First-principles data

## SnSe (P21/m), -3% uniaxial strain along [100]
rVV10 results
length of lattice vector a: 4.266 Å
b lattice parameter: 4.381 Å
c-axis length: 6.380 Å
ρ_calc: 5.852 g cm⁻³
mean nearest-neighbour distance: 2.770 Å
minimum first-shell distance around Sn: 2.770 Å
expt.: unstrained SnSe (Pnma): density 6.179 g/cm³ (273 K)

## hexagonal InZr4MgC2 (#187)
r²SCAN results
length of lattice vector a: 3.347 Å
c-axis length: 15.48 Å
ρ_calc: 5.838 g cm⁻³
mean nearest-neighbour distance: 2.538 Å

## tetragonal V4WTi5 (#123), pressurized to 4 GPa
r²SCAN results
length of lattice vector a: 3.130 Å
c-axis length: 15.21 Å
ρ_calc: 6.988 g cm⁻³
mean nearest-neighbour distance: 2.669 Å
mean distance between the vanadium site and the 8 closest atoms: 2.680 Å

## trigonal FeMgRbCsH6 (#156)
HSE06 results
length of lattice vector a: 6.173 Å
c-axis length: 4.791 Å
ρ_calc: 3.199 g cm⁻³
mean nearest-neighbour distance: 1.949 Å

## rhombohedral Nb5C4N (#166), pressurized to 2.5 GPa
r²SCAN results
length of lattice vector a: 3.151 Å
c-axis length: 38.65 Å
ρ_calc: 7.894 g cm⁻³
mean nearest-neighbour distance: 2.216 Å
minimum first-shell distance around C: 2.190 Å
longest C–X distance (X = first-shell neighbor): 2.245 Å

## monoclinic NiZr2HfSi4 (#6), -2.25% isotropic strain within the (010) plane
r²SCAN results
length of lattice vector a: 4.973 Å
b lattice parameter: 3.820 Å
c-axis length: 6.912 Å
ρ_calc: 6.818 g cm⁻³
mean nearest-neighbour distance: 2.471 Å
minimum first-shell distance around Si: 2.265 Å

## GaAlSe2 (I4/mcm)
r²SCAN results
length of lattice vector a: 7.846 Å
c-axis length: 6.187 Å
ρ_calc: 4.441 g cm⁻³
mean nearest-neighbour distance: 2.575 Å

## monoclinic Ta2BaS6 (#12), +1% isotropic strain within the (100) plane
HSE06 results
length of lattice vector a: 11.79 Å
b lattice parameter: 4.762 Å
c-axis length: 9.497 Å
ρ_calc: 4.672 g cm⁻³
mean nearest-neighbour distance: 2.412 Å
minimum first-shell distance around Ta: 2.258 Å

## Ca2Au2Ga3Al (Cm)
r²SCAN results
length of lattice vector a: 10.33 Å
b lattice parameter: 4.465 Å
c-axis length: 6.804 Å
ρ_calc: 7.519 g cm⁻³
mean nearest-neighbour distance: 2.730 Å
lattice angle β of the conventional cell: 90.40 °

## orthorhombic AlIn5P5Sb (#25), uniaxial strain ∥ [100]: -2%
r²SCAN results
length of lattice vector a: 4.114 Å
b lattice parameter: 4.199 Å
c-axis length: 17.98 Å
ρ_calc: 4.692 g cm⁻³
mean nearest-neighbour distance: 2.534 Å
minimum first-shell distance around Al: 2.409 Å

## triclinic C3H3N7S3 (#2)
HSE06+D3 results
length of lattice vector a: 5.098 Å
b lattice parameter: 9.654 Å
c-axis length: 10.34 Å
ρ_calc: 1.697 g cm⁻³
mean nearest-neighbour distance: 1.292 Å
minimum first-shell distance around H: 1.028 Å

## orthorhombic Ni3CuCo6Ru6 (#42)
r²SCAN results
length of lattice vector a: 8.347 Å
b lattice parameter: 10.33 Å
c-axis length: 8.917 Å
ρ_calc: 10.37 g cm⁻³
mean nearest-neighbour distance: 2.521 Å

## monoclinic Cu4Ge2TeSSe4 (#8), -3% isotropic strain within the (010) plane
HSE06 results
length of lattice vector a: 6.674 Å
b lattice parameter: 12.12 Å
c-axis length: 12.67 Å
ρ_calc: 5.669 g cm⁻³
mean nearest-neighbour distance: 2.351 Å
minimum first-shell distance around Te: 2.523 Å

## LaZrAgN (Cmcm), -2% biaxial strain in the (100) plane
r²SCAN results
length of lattice vector a: 3.576 Å
b lattice parameter: 19.26 Å
c-axis length: 4.461 Å
ρ_calc: 7.611 g cm⁻³
mean nearest-neighbour distance: 2.484 Å
minimum first-shell distance around Zr: 2.237 Å

## La3In4Ge2 (C2/m), +3% biaxial strain in the (001) plane
r²SCAN results
length of lattice vector a: 12.63 Å
b lattice parameter: 4.675 Å
c-axis length: 9.096 Å
ρ_calc: 6.415 g cm⁻³
mean nearest-neighbour distance: 2.890 Å
minimum first-shell distance around In: 2.721 Å

## hexagonal Eu2Tb3BSi3 (#193)
PBE+U results
length of lattice vector a: 8.828 Å
c-axis length: 6.428 Å